DFT results

(100)-oriented Cs2 Hg1 Sn1 Te4 surface in No. 121 | r2SCAN+rVV10 | surface energy: 0.28 J/m²
(110)-oriented Ag1 Hg2 In1 Te4 surface in No. 111 | r2SCAN+rVV10 | surface energy: 0.33 J/m²